Calculated properties

ZrHfB (space group P2/m, #10) (biaxially strained by +1.6% in the (001) plane) was studied in MACE-MPA-0 (machine-learned potential), where its E_strained − E_unstrained equals 7.685 meV/atom and its ⟨σ∥⟩ (tension positive) equals 4.590 GPa.
Within PET-MAD-S 1.6+D3(BJ) (machine-learned potential), Cd6S2SeTe3 (space group P3m1) (-1.6% biaxial strain in the (10-10) plane) is found to have an E_strained − E_unstrained of 3.050 meV/atom and a ⟨σ∥⟩ (tension positive) of -1.008 GPa.
Within PET-OMat-S+D3(BJ) (machine-learned potential), beta-As₂Te₃ (under biaxial strain of +2.25% in the (0001) plane, other dimensions fixed) is found to have an E_strained − E_unstrained of 9.270 meV/atom and a ⟨σ∥⟩ (tension positive) of 2.291 GPa.
Within GGA-PBEsol, SnAg₂S₂Te (space group Cmc2₁, #36) (+1.5% [100] uniaxial strain) is found to have an E_strained − E_unstrained of 0.749 meV/atom and a stress along the uniaxial loading direction (positive for tension) of 0.629 GPa.
Co3Ni (space group I4/mmm) (+2% uniaxial strain along [110], other dimensions held) was studied in SevenNet-0 (machine-learned potential), where its E_strained − E_unstrained equals 3.521 meV/atom and its stress along the uniaxial loading direction (positive for tension) equals 5.237 GPa.
Within MACE-MPA-0 (machine-learned potential), pyrite-type PtO₂ (biaxially strained by -2.4% in the (111) plane) is found to have an E_strained − E_unstrained of 15.61 meV/atom and a ⟨σ∥⟩ (tension positive) of -10.52 GPa.
Within MACE-MPA-0 (machine-learned potential), V₃B₄ (space group Immm, #71) (-3% [001] uniaxial strain) is found to have an E_strained − E_unstrained of 14.76 meV/atom and a stress along the uniaxial loading direction (positive for tension) of -18.14 GPa.
orthorhombic ZrPbO₃ (biaxially strained by +1% in the (001) plane) was studied in GGA-PBEsol, where its E_strained − E_unstrained equals 2.059 meV/atom and its ⟨σ∥⟩ (tension positive) equals 2.330 GPa.
Within CHGNet 0.3.0 (machine-learned potential), NiVO4 (space group Imma) (+2.4% biaxial strain in the (001) plane, other dimensions held) is found to have an E_strained − E_unstrained of 8.474 meV/atom and a ⟨σ∥⟩ (tension positive) of 5.535 GPa.
Within SevenNet-l3i5 (machine-learned potential), NiZr₂GeSi (space group C2/m, #12) (biaxially strained by -2.4% in the (001) plane) is found to have an E_strained − E_unstrained of 15.53 meV/atom and a ⟨σ∥⟩ (tension positive) of -6.486 GPa.
Sc₂S₃ (space group Fddd, #70) (biaxially strained by +2.4% in the (001) plane) was studied in SevenNet-l3i5 (machine-learned potential), where its E_strained − E_unstrained equals 8.060 meV/atom and its ⟨σ∥⟩ (tension positive) equals 2.414 GPa.
Bi₂NiMn₆ (space group P6̄2m, #189) (under biaxial strain of -3% in the (101̄0) plane, other dimensions fixed) was studied in MACE-MPA-0 (machine-learned potential), where its E_strained − E_unstrained equals 15.82 meV/atom and its ⟨σ∥⟩ (tension positive) equals -5.469 GPa.
Within DFT-LDA, Zn₅HgS₅Se (space group P3m1, #156) (-0.8% [0001] uniaxial strain) is found to have an E_strained − E_unstrained of 0.536 meV/atom and a stress along the uniaxial loading direction (positive for tension) of -0.973 GPa.
Fe3CoPt2 (space group P2/m) (-3.6% biaxial strain in the (010) plane, other dimensions held) was studied in PET-OMat-S (machine-learned potential), where its E_strained − E_unstrained equals 28.20 meV/atom and its ⟨σ∥⟩ (tension positive) equals -9.781 GPa.
Sn4CSi3 (space group Amm2) (-0.5% biaxial strain in the (001) plane) was studied in PET-MAD-S 1.6 (machine-learned potential), where its E_strained − E_unstrained equals 0.369 meV/atom and its ⟨σ∥⟩ (tension positive) equals -0.490 GPa.
ordered TaW₀.₈Mo₀.₂ (space group P4/mmm, #123) (-3% [110] uniaxial strain) was studied in PET-MAD-S 1.6 (machine-learned potential), where its E_strained − E_unstrained equals 8.659 meV/atom and its stress along the uniaxial loading direction (positive for tension) equals -5.424 GPa.